Simulation summary

* AlHTe in Pnnm, orthorhombic: HSE06 net magnetic moment μ 0.00 Bohr magnetons per atom
* K3Bi3O8 in Pm, monoclinic: r²SCAN+D3 enthalpy of formation -1.37 eV/atom
* KBSe3 in Cc, monoclinic: PBEsol calculated bandgap energy 1.29 eV
* CaSn2Se3 in P-3m1, trigonal: r²SCAN+rVV10 enthalpy of formation -1.03 eV/atom
* Ni4AlO8 in P-1, triclinic: r²SCAN+U maximum local magnetic moment 1.73 Bohr magnetons, magnetization 0.27 T, ferromagnetic stabilization energy relative to the lowest competing magnetic order 3 meV per magnetic atom
* BaSb2O4 in Pccn, orthorhombic: r²SCAN+rVV10 mass per unit volume 6.02 g/cc, E_hull (compound itself excluded from the hull) 60 meV/atom, cohesive energy (E_coh) 4.71 eV/atom
* Hf(SO4)(SeO3) in Pmn21, orthorhombic: r2SCAN calculated bandgap energy 4.77 eV
* LiV3O4 in Pmmm, orthorhombic: r²SCAN+U net magnetic moment μ 0.00 Bohr magnetons per atom